DFT results

compound	space group	functional	spectral width of the hyperbolic regime [eV]	avg. Im ε_inter for λ from 800 to 2500 nm
HfTa2Nb2	R-3m	DFT-r2SCAN	0.00	51
Ag2AlPdY4	R-3m, no. 166	DFT-r2SCAN	0.00	31
La2RuZn2	C2/m, no. 12	DFT-r2SCAN	0.00	42
AgLaPdZn	R3m, no. 160	DFT-r2SCAN	0.00	32
Bi2Ga2Rb	I4/mmm, no. 139	r²SCAN+rVV10	0.70	3.3
Al4Ca2Pt3Zn	P-4m2, no. 115	DFT-r2SCAN	0.00	44
ScTi4Pt5	P4/mmm	DFT-r2SCAN	0.00	33
F6FeSr	R-3m, no. 166	r²SCAN+U	0.31	0.21
Ag2Mg3Sn	P4/mmm, no. 123	DFT-r2SCAN	0.00	52
ScTeZn	R-3m, no. 166	r²SCAN+rVV10	0.21	6.6
Ca3In11	Immm, no. 71	DFT-r2SCAN	0.00	51
MnPt6Sn	P4/mmm	DFT-r2SCAN	0.00	32
Cu6ScSi2	P4/mmm, no. 123	DFT-r2SCAN	0.00	36
GeLaPd2Pt	I4mm, no. 107	DFT-r2SCAN	0.00	37
Mg5NdNi	Cmcm, no. 63	DFT-r2SCAN	0.00	57
VMo2	C2/m	DFT-r2SCAN	0.00	47
Ca2Au3Zn6	P-62m	DFT-r2SCAN	0.00	57
AgCa2Cu	Amm2, no. 38	DFT-r2SCAN	0.00	26
Ni3Sr2Zn2	C2/m, no. 12	DFT-r2SCAN	0.00	33
YIr2Ga3	Cmcm	DFT-r2SCAN	0.00	29
Ba2Rh5Ga4	Fmmm	DFT-r2SCAN	0.00	35
La3PSe2	C2/m, no. 12	r²SCAN+rVV10	0.00	5.5
MgRhCu2	I-4m2	DFT-r2SCAN	0.00	23
Ba2GeIn7	P-4m2, no. 115	DFT-r2SCAN	0.00	31